Calculated properties

At the r2SCAN level, the (0001) surface of CaBi2O6 (space group P-31m) (remark: perhaps lowered by a distortion) shows a surface energy γ of 1.41 J/m².
At the r2SCAN level, the (331) surface plane of Lu₂Zr₂O₇ pyrochlore (remark: perhaps lowered by a distortion) shows a surface energy γ of 1.10 J/m².
At the r2SCAN level, the (131) surface plane of NiCuAl (space group Cmcm, no. 63) (spin polarisation off) shows a surface energy γ of 1.79 J/m².
At the r2SCAN level, the (311) surface plane of D03 Fe₃Ga shows a surface energy γ of 1.92 J/m².
According to r2SCAN, the (110) surface of Mn9Ga7 (space group P4mm) has a surface energy γ of 1.34 J/m².
At the r2SCAN level, the (103) surface of Rb2Ba6Sb5HO (space group I4/mcm) shows a surface energy γ of 0.51 J/m².
At the r2SCAN level, the (100) surface plane of AgPd₅S₈ (space group F-43m, no. 216) (different surface termination) shows a surface energy γ of 0.61 J/m².
According to r2SCAN, the (101) surface of Ti8Si (space group I4/mmm) has a surface energy γ of 2.11 J/m².
According to r2SCAN, the (001) surface plane of strontium nickel molybdate (space group I4/m, no. 87) has a surface energy γ of 1.25 J/m².
According to r2SCAN, the (110) surface plane of Ba₃YMg₄ (space group P4/mmm, no. 123) has a surface energy γ of 0.53 J/m².
According to r2SCAN+rVV10, the (210) surface of As4Se3 (space group Pnma) has a surface energy γ of 0.18 J/m².
According to r2SCAN+rVV10, the (011) surface plane of PbGeS₂ (space group P2₁/m, no. 11) has a surface energy γ of 0.34 J/m².
At the r2SCAN+rVV10 level, the (10-1) surface plane of BiAu₃(NO₂)₄(NO₃)₁₆ (space group P-1, no. 2) shows a surface energy γ of 0.25 J/m².
At the r2SCAN level, the (10-14) surface plane of Sc₂GeS (space group R-3m, no. 166) shows a surface energy γ of 0.76 J/m².
According to r2SCAN+rVV10, the (0001) surface plane of Nb₂NiTe₄ (space group P-3m1, no. 164) (spin polarisation off) has a surface energy γ of 0.19 J/m².
According to r2SCAN, the (11-1) surface of Ag2GaAlO4 (space group P2/m) has a surface energy γ of 0.89 J/m².
According to r2SCAN, the (20-1) surface plane of SbB₃O₆ (space group C2, no. 5) has a surface energy γ of 0.57 J/m².
At the r2SCAN level, the (023) surface plane of Sc₄GeS₂ (space group Cmcm, no. 63) shows a surface energy γ of 1.09 J/m².
At the r2SCAN level, the (001) surface of Ca2Pt7AlP3 (space group I-4m2) shows a surface energy γ of 1.30 J/m².
According to r2SCAN, the (11-22) surface plane of Zr₅PdSb₃ (space group P6₃/mcm, no. 193) has a surface energy γ of 1.40 J/m².
At the r2SCAN level, the (10-10) surface plane of Ti₂ZnN (space group P6₃/mmc, no. 194) shows a surface energy γ of 1.77 J/m².
At the r2SCAN level, the (121) surface plane of La₄AgO₇ (space group P-1, no. 2) shows a surface energy γ of 0.75 J/m².
According to PBEsol, the (113) surface plane of Hf₃NiGe₃ (space group C2/m, no. 12) (spin polarisation off) has a surface energy γ of 1.77 J/m².
At the r2SCAN+rVV10 level, the (001) surface plane of MgHg₃Te₄ (space group I-42m, no. 121) shows a surface energy γ of 0.23 J/m².
According to RPBE, the (101) surface plane of Pd₁₃B₂ (space group P-1, no. 2) has a surface energy γ of 1.23 J/m².
According to r2SCAN, the (110) surface plane of W₃₁Cd (space group Fm-3m, no. 225) has a surface energy γ of 3.36 J/m².
At the r2SCAN level, the (010) surface of Ba2La2Se5 (space group Cmce) shows a surface energy γ of 0.56 J/m².
According to r2SCAN+D4, the (10-1) surface plane of Sb₅Se₅S₂ (space group C2/m, no. 12) has a surface energy γ of 0.18 J/m².
At the r2SCAN level, the (010) surface plane of MnSc₇V₈O₃₂ (space group P1, no. 1) shows a surface energy γ of 0.46 J/m².
According to r2SCAN, the (111) surface plane of TaPd₆Zn (space group P4/mmm, no. 123) has a surface energy γ of 1.92 J/m².
At the PBEsol level, the (10-10) surface plane of NdVGe₃ (space group P6₃/mmc, no. 194) shows a surface energy γ of 1.12 J/m².
According to r2SCAN+U, the (201) surface plane of Gd₃CuO₆ (space group Cmc2₁, no. 36) (remark: may be polar) has a surface energy γ of 1.10 J/m².